According to r²SCAN, AlN (R3m, #160) (remark: signs depend on the cell's orientation) has a piezoelectric polarisation per unit strain, e15 of 0.30 C/m², a piezoelectric polarisation per unit strain, e22 of -0.09 C/m², a piezoelectric polarisation per unit strain, e31 of 0.40 C/m² and a piezoelectric polarisation per unit strain, e33 of -0.90 C/m².
According to r²SCAN, ZnTi(SO4)3 (R3c, #161) (remark: signs depend on the cell's orientation) has a piezoelectric polarisation per unit strain, e15 of 0.14 C/m², a piezoelectric polarisation per unit strain, e22 of 0.22 C/m², a piezoelectric polarisation per unit strain, e31 of 0.02 C/m² and a piezoelectric polarisation per unit strain, e33 of -0.14 C/m².
At the r²SCAN+U and HSE06 level, InAlVF6 (P312, #149) (remark: signs depend on the cell's orientation) shows a piezoelectric polarisation per unit strain, e14 of -0.02 C/m² and a piezoelectric polarisation per unit strain, e22 of -0.12 C/m².
According to r²SCAN+rVV10 and r²SCAN, BaAg2GeSeS3 (P1, #1) (remark: signs depend on the cell's orientation) has a piezoelectric polarisation per unit strain, e11 of -0.20 C/m², a piezoelectric polarisation per unit strain, e12 of 0.01 C/m², a piezoelectric polarisation per unit strain, e13 of -0.08 C/m², a piezoelectric polarisation per unit strain, e14 of -0.03 C/m², a piezoelectric polarisation per unit strain, e15 of 0.00 C/m² and a piezoelectric polarisation per unit strain, e16 of 0.01 C/m².
At the r²SCAN+U and HSE06 level, MgMn2Ge4O12 (C2, #5) (remark: signs depend on the cell's orientation) shows a piezoelectric polarisation per unit strain, e34 of 0.01 C/m² and a piezoelectric polarisation per unit strain, e36 of -0.38 C/m².
At the r²SCAN level, MgZn3O4 (Pmn2_1, #31) (remark: signs depend on the cell's orientation) shows a piezoelectric polarisation per unit strain, e15 of 0.48 C/m², a piezoelectric polarisation per unit strain, e24 of 0.48 C/m², a piezoelectric polarisation per unit strain, e31 of 0.63 C/m², a piezoelectric polarisation per unit strain, e32 of 0.63 C/m² and a piezoelectric polarisation per unit strain, e33 of -1.34 C/m².
According to r²SCAN+U and HSE06, BaSr2Mn2Si4O14 (C2) (remark: signs depend on the cell's orientation) has a piezoelectric polarisation per unit strain, e34 of -0.01 C/m² and a piezoelectric polarisation per unit strain, e36 of -0.41 C/m².
At the r²SCAN level, Mg2InTaO6 (R3, #146) (remark: signs depend on the cell's orientation) shows a piezoelectric polarisation per unit strain, e11 of -0.31 C/m², a piezoelectric polarisation per unit strain, e14 of 0.17 C/m², a piezoelectric polarisation per unit strain, e15 of 0.62 C/m², a piezoelectric polarisation per unit strain, e22 of 0.33 C/m², a piezoelectric polarisation per unit strain, e31 of -0.26 C/m² and a piezoelectric polarisation per unit strain, e33 of -0.23 C/m².
At the r²SCAN level, Sc4Zr3O12 (P1, #1) (remark: signs depend on the cell's orientation) shows a piezoelectric polarisation per unit strain, e31 of 0.05 C/m², a piezoelectric polarisation per unit strain, e32 of 0.08 C/m², a piezoelectric polarisation per unit strain, e33 of 0.09 C/m², a piezoelectric polarisation per unit strain, e34 of 0.00 C/m², a piezoelectric polarisation per unit strain, e35 of -0.04 C/m² and a piezoelectric polarisation per unit strain, e36 of 0.01 C/m².
According to r²SCAN, AgPtPS2 (Cmc2_1, #36) (remark: signs depend on the cell's orientation) has a piezoelectric polarisation per unit strain, e15 of 0.26 C/m², a piezoelectric polarisation per unit strain, e24 of 0.29 C/m², a piezoelectric polarisation per unit strain, e31 of 0.33 C/m², a piezoelectric polarisation per unit strain, e32 of -0.14 C/m² and a piezoelectric polarisation per unit strain, e33 of -0.37 C/m².
At the r²SCAN level, CdAl4P4Se (R3m) (remark: signs depend on the cell's orientation) shows a piezoelectric polarisation per unit strain, e15 of -0.02 C/m², a piezoelectric polarisation per unit strain, e22 of -0.04 C/m², a piezoelectric polarisation per unit strain, e31 of -0.03 C/m² and a piezoelectric polarisation per unit strain, e33 of 0.13 C/m².
According to r²SCAN, MgHgS2 (Cm) (remark: signs depend on the cell's orientation) has a piezoelectric polarisation per unit strain, e31 of -0.16 C/m², a piezoelectric polarisation per unit strain, e32 of 0.39 C/m², a piezoelectric polarisation per unit strain, e33 of -0.21 C/m² and a piezoelectric polarisation per unit strain, e35 of 0.25 C/m².
According to r²SCAN, Ca2ZnAsP (Cmc2_1, #36) (remark: signs depend on the cell's orientation) has a piezoelectric polarisation per unit strain, e15 of -0.02 C/m², a piezoelectric polarisation per unit strain, e24 of -0.41 C/m², a piezoelectric polarisation per unit strain, e31 of 0.05 C/m², a piezoelectric polarisation per unit strain, e32 of -0.59 C/m² and a piezoelectric polarisation per unit strain, e33 of 0.70 C/m².
According to r²SCAN, CaBiO3 (R3) (remark: signs depend on the cell's orientation) has a piezoelectric polarisation per unit strain, e11 of -0.09 C/m², a piezoelectric polarisation per unit strain, e14 of -0.23 C/m², a piezoelectric polarisation per unit strain, e15 of 0.71 C/m², a piezoelectric polarisation per unit strain, e22 of 0.09 C/m², a piezoelectric polarisation per unit strain, e31 of 0.08 C/m² and a piezoelectric polarisation per unit strain, e33 of 1.78 C/m².
At the r²SCAN level, SrLaTa2O3N3 (P1) (remark: signs depend on the cell's orientation) shows a piezoelectric polarisation per unit strain, e11 of 0.02 C/m², a piezoelectric polarisation per unit strain, e12 of -0.91 C/m², a piezoelectric polarisation per unit strain, e13 of -2.46 C/m², a piezoelectric polarisation per unit strain, e14 of 0.75 C/m², a piezoelectric polarisation per unit strain, e15 of 2.06 C/m² and a piezoelectric polarisation per unit strain, e16 of 1.13 C/m².
At the r²SCAN level, CaYAlO4 (I4mm, #107) (remark: signs depend on the cell's orientation) shows a piezoelectric polarisation per unit strain, e15 of 0.24 C/m², a piezoelectric polarisation per unit strain, e31 of 0.25 C/m² and a piezoelectric polarisation per unit strain, e33 of -1.12 C/m².
According to r²SCAN+rVV10 and r²SCAN, Mg4Te3Se (R3m, #160) (remark: signs depend on the cell's orientation) has a piezoelectric polarisation per unit strain, e15 of 0.09 C/m², a piezoelectric polarisation per unit strain, e22 of -0.13 C/m², a piezoelectric polarisation per unit strain, e31 of 0.08 C/m² and a piezoelectric polarisation per unit strain, e33 of -0.21 C/m².
At the r²SCAN+rVV10 and r²SCAN level, Cd2TeS (I-42d) (remark: signs depend on the cell's orientation) shows a piezoelectric polarisation per unit strain, e14 of -0.21 C/m² and a piezoelectric polarisation per unit strain, e36 of -0.16 C/m².
At the r²SCAN level, GeSi3O8 (P3_221, #154) (remark: signs depend on the cell's orientation) shows a piezoelectric polarisation per unit strain, e11 of 0.20 C/m² and a piezoelectric polarisation per unit strain, e14 of 0.09 C/m².
According to r²SCAN+rVV10 and r²SCAN, CuAl5Te8 (C2) (remark: signs depend on the cell's orientation) has a piezoelectric polarisation per unit strain, e14 of 0.02 C/m², a piezoelectric polarisation per unit strain, e16 of -0.04 C/m², a piezoelectric polarisation per unit strain, e21 of -0.08 C/m², a piezoelectric polarisation per unit strain, e22 of 0.02 C/m², a piezoelectric polarisation per unit strain, e23 of 0.07 C/m² and a piezoelectric polarisation per unit strain, e25 of 0.01 C/m².
According to r²SCAN+rVV10 and r²SCAN, SnGe3S4 (Pm) (remark: signs depend on the cell's orientation) has a piezoelectric polarisation per unit strain, e11 of 0.32 C/m², a piezoelectric polarisation per unit strain, e12 of 0.18 C/m², a piezoelectric polarisation per unit strain, e13 of -0.01 C/m², a piezoelectric polarisation per unit strain, e15 of 0.07 C/m², a piezoelectric polarisation per unit strain, e24 of 0.05 C/m² and a piezoelectric polarisation per unit strain, e26 of 0.28 C/m².
According to r²SCAN+rVV10 and r²SCAN, CaAs2S4 (P1, #1) (remark: signs depend on the cell's orientation) has a piezoelectric polarisation per unit strain, e11 of 0.34 C/m², a piezoelectric polarisation per unit strain, e12 of 0.11 C/m², a piezoelectric polarisation per unit strain, e13 of -0.05 C/m², a piezoelectric polarisation per unit strain, e14 of 0.13 C/m², a piezoelectric polarisation per unit strain, e15 of 0.11 C/m² and a piezoelectric polarisation per unit strain, e16 of -0.14 C/m².
According to r²SCAN+rVV10 and r²SCAN, Zr2Se3S (Pmn2_1, #31) (remark: signs depend on the cell's orientation) has a piezoelectric polarisation per unit strain, e15 of 0.08 C/m², a piezoelectric polarisation per unit strain, e24 of 0.07 C/m², a piezoelectric polarisation per unit strain, e31 of -0.01 C/m², a piezoelectric polarisation per unit strain, e32 of -0.01 C/m² and a piezoelectric polarisation per unit strain, e33 of -0.06 C/m².
According to r²SCAN+rVV10 and r²SCAN, ScInTe3 (Cmc2_1, #36) (remark: signs depend on the cell's orientation) has a piezoelectric polarisation per unit strain, e15 of 0.13 C/m², a piezoelectric polarisation per unit strain, e24 of 0.04 C/m², a piezoelectric polarisation per unit strain, e31 of 0.31 C/m², a piezoelectric polarisation per unit strain, e32 of 0.06 C/m² and a piezoelectric polarisation per unit strain, e33 of 0.19 C/m².
At the r²SCAN level, NaB(OH)4 (P212121) (remark: signs depend on the cell's orientation) shows a piezoelectric polarisation per unit strain, e14 of 0.23 C/m², a piezoelectric polarisation per unit strain, e25 of 0.54 C/m² and a piezoelectric polarisation per unit strain, e36 of 0.14 C/m².
According to r²SCAN, Ba5HfN4F2 (Amm2) (remark: signs depend on the cell's orientation) has a piezoelectric polarisation per unit strain, e15 of 0.27 C/m², a piezoelectric polarisation per unit strain, e24 of -0.60 C/m², a piezoelectric polarisation per unit strain, e31 of 0.30 C/m², a piezoelectric polarisation per unit strain, e32 of -0.49 C/m² and a piezoelectric polarisation per unit strain, e33 of -0.49 C/m².
According to r²SCAN, Ca2GeSiN4 (I-4) (remark: signs depend on the cell's orientation) has a piezoelectric polarisation per unit strain, e14 of 0.55 C/m², a piezoelectric polarisation per unit strain, e15 of 0.09 C/m², a piezoelectric polarisation per unit strain, e31 of 0.13 C/m² and a piezoelectric polarisation per unit strain, e36 of 3.04 C/m².
According to r²SCAN, CdZnS2 (I-42d) (remark: signs depend on the cell's orientation) has a piezoelectric polarisation per unit strain, e14 of 0.24 C/m² and a piezoelectric polarisation per unit strain, e36 of 0.25 C/m².
According to r²SCAN+rVV10 and r²SCAN, Ag2MgSnTe4 (I-42m, #121) (remark: signs depend on the cell's orientation) has a piezoelectric polarisation per unit strain, e14 of -0.09 C/m² and a piezoelectric polarisation per unit strain, e36 of -0.10 C/m².
According to r²SCAN, IrSiS (P2_1, #4) (remark: signs depend on the cell's orientation) has a piezoelectric polarisation per unit strain, e34 of -0.13 C/m² and a piezoelectric polarisation per unit strain, e36 of 0.03 C/m².
According to r²SCAN, BiAl(BO3)2 (C2, #5) (remark: signs depend on the cell's orientation) has a piezoelectric polarisation per unit strain, e14 of -0.04 C/m², a piezoelectric polarisation per unit strain, e16 of -0.90 C/m², a piezoelectric polarisation per unit strain, e21 of -0.94 C/m², a piezoelectric polarisation per unit strain, e22 of -0.57 C/m², a piezoelectric polarisation per unit strain, e23 of -0.36 C/m² and a piezoelectric polarisation per unit strain, e25 of 0.31 C/m².
According to r²SCAN+rVV10 and r²SCAN, Mo2SeS3 (P3m1, #156) (remark: signs depend on the cell's orientation) has a piezoelectric polarisation per unit strain, e15 of -0.03 C/m², a piezoelectric polarisation per unit strain, e22 of 0.00 C/m², a piezoelectric polarisation per unit strain, e31 of -0.01 C/m² and a piezoelectric polarisation per unit strain, e33 of -0.13 C/m².